Simulation summary

r2SCAN+rVV10 run on amorphous Al2O3 with 7.2 OH per nm², reaction [C8H18O3P]* + Mo(CO)6 → [C8H18O3P]Mo(CO)5* + CO at a full inhibitor layer of octylphosphonic acid (bound by OctPO3H2 → OctPO3H2*; 4.5 per nm²), less one molecule per cell,, 1.11 nm² cell (remark: one patch of a glass that a learned potential made; the reference layer relaxed to a lower form; the slab has a lower form) finished: q_Bader of the reacting O atom at the transition state = -1.54 e, q_Bader of the reacting Mo atom at the transition state = 1.47 e, q_Bader of the reacting C atom at the transition state = 1.15 e
r2SCAN+rVV10 run on OH-terminated amorphous HfO2 (6.7 OH nm⁻²), reaction HfCl4 → HfCl3* + Cl* at a full inhibitor layer of 1,2,4-triazole (bound by triazole + OH* → C2H2N3* + H2O; 4.2 per nm²), less one molecule per cell,, surface cell area 1.19 nm² (remark: an unconfirmed saddle; one patch of a glass that a learned potential made) finished: q_Bader of the reacting O atom at the transition state = -1.28 e, q_Bader of the reacting Cl atom at the transition state = -0.73 e
r2SCAN+rVV10 run on α-cristobalite SiO2(101) with 4.9 single silanols per nm², reaction O-H* + Ru(tmm)(CO)3 → O-Ru(CO)3(tmm·H)* (Ru(tmm)(CO)3 = tricarbonyl(trimethylenemethane)ruthenium) at a full inhibitor layer of (dimethylamino)trimethylsilane (bound by SiMe3(NMe2) + H* → SiC3H9* + C2H7N; 2.5 per nm²), less one molecule per cell,, 1.63 nm² cell finished: q_Bader of the reacting O atom at the transition state = -1.47 e, q_Bader of the reacting H atom at the transition state = 0.59 e, q_Bader of the reacting Ru atom at the transition state = 0.94 e, q_Bader of the reacting C atom at the transition state = -0.15 e
r2SCAN+rVV10 run on clean TiN(100) surface, reaction [CH3O]* + Ru(chd)(CO)3 → [CH3O]Ru(chd)(CO)2* + CO (Ru(chd)(CO)3 = tricarbonyl(1,3-cyclohexadiene)ruthenium) at a full inhibitor layer of trimethoxy(propyl)silane (bound by Si(nPr)(OMe)3 → SiC5H13O2* + CH3O*; 1.7 per nm²), less one molecule per cell,, surface cell area 1.78 nm² (remark: a spectator ligand has slipped on or left its metal) finished: q_Bader of the reacting O atom at the transition state = -1.19 e, q_Bader of the reacting Ru atom at the transition state = 0.95 e, q_Bader of the reacting C atom at the transition state = 1.16 e